Simulation summary

| Formula | Space group | System | Theory | Mean atomic volume [A^3/atom] |
|---|---|---|---|---|
| monoclinic Cu<sub>6</sub>BiCs<sub>4</sub>SbF<sub>22</sub> | Cm, No. 8 | - | r²SCAN+U | 17.0 |
| CuAuCrO5 | Cmmm | - | r²SCAN+U | 11.8 |
| orthorhombic Cu<sub>3</sub>BiO<sub>4</sub> | Pbcm, No. 57 | - | r²SCAN+rVV10 | 13.1 |
| Cu3Si | Pmmn | no spin | r²SCAN | 11.6 |
| tetragonal AgAcOSe | P4/nmm, No. 129 | - | r²SCAN | 21.4 |
| monoclinic MgSc<sub>5</sub>Si | P2/m, No. 10 | - | r²SCAN | 22.8 |
| trigonal Al<sub>2</sub>Fe<sub>4</sub>O<sub>9</sub> | P-3c1, No. 165 | - | r²SCAN | 9.5 |
| tetragonal Ti<sub>6</sub>NiN<sub>7</sub> | I4/mmm, No. 139 | - | r²SCAN | 9.4 |